Computed values

Q: What does r2SCAN meta-GGA give for a neutral La interstitial in La2Au4InGa3 in P-4m2 (30-atom cell, from the pure elements)?
A: The formation enthalpy is 2.1 eV.

Task: estimate the r2SCAN+rVV10 result for the V_Au^{0} defect (next to 3 Au, 3 In and 5 Ni) in Au3 In3 Ni3 Pd1 in P3m1, no. 156 (30-atom cell, μi = μi(pure element)) (remark: doubtful: it includes the strain energy of another functional's geometry).
Answer: formation enthalpy 1.8 eV

Task: estimate the DFT (PBEsol) result for the Pd1 Zn8 (100) surface in I4/mmm, no. 139 (8.1 Å thick film) (remark: doubtful).
Answer: density of electronic states g(E) within roughly 0.2 eV on either side of the Fermi level 0.384 states/eV per atom

Q: What does r2SCAN meta-GGA give for the Mg_Zr defect in AlB2-type ZrB2 (sublattice concentration 1/8)?
A: The energy of substitution is 3.1 eV.

Q: What does HSE12s give for a thin film exposing the (001) face of Ge1 Hf1 Nb2 (film thickness ~8 Å, plane indexed on the ordered lattice)?
A: The density of electronic states g(E) within roughly 0.2 eV on either side of the Fermi level is 0.754 states/eV per atom.

Task: estimate the HSE06 hybrid DFT result for the Cl_N defect in Ba1 N1 Pd1 in P4_2/mmc, no. 131 (sublattice concentration 1/8).
Answer: density of electronic states g(E) within roughly 0.4 eV on either side of the Fermi level 0.354 states/eV per atom

Q: What does HSE06+D3(BJ) give for a neutral Zr-on-At antisite in ZrVAt6 in P-31m (24-atom cell)?
A: The maximum atom-resolved spin moment is 2.673 μ_B.

Q: What does r2SCAN meta-GGA give for the Hg1 S1 (100) surface in Pmmn, no. 59 (8.4 Å thick film)?
A: The computed Eg (direct) is 1.179 eV.
When bulk Hg1 S1 (P3121) is measured, the band gap is 2.1 eV (red form).